DFT (r2SCAN) gives tetragonal Co2YLa2B2N3 in I4/mmm an ε_1 at 633 nm of 7.4 and a dielectric loss factor ε″ at 633 nm wavelength of 12. r2SCAN+rVV10 gives orthorhombic neptunium(III) chloride (NpCl3) in Cmcm an effective hole mass for density of states calculations of 13 m_e, a hole effective density of states (Nv) at 300 K of 1.2e+21 per cm³ and an energy separation to the next valence band of the same spin of 0.01 eV. DFT (r2SCAN) gives HoPt3 in Pm-3m a closest Ho–Pt contact distance of 2.88 angstrom. DFT (r2SCAN) gives Sr2IrPtGa4 in Amm2 a shear modulus of 30.3 GPa, a modulus of elasticity of 78.7 GPa, a lateral contraction ratio ν of 0.30, a mass density of 8.09 g cm⁻³, a hydrostatic bulk modulus of 62.6 GPa and an A^U of 1.1.